First-principles data

VAu₆Ag in P4/mmm, No. 123, neutral vacant Au site (next to 4 Ag and 8 Au), 32-atom cell, chemical potentials of the pure elements by MACE-MPA-0 (machine-learned potential) -> defect formation energy 0.64 eV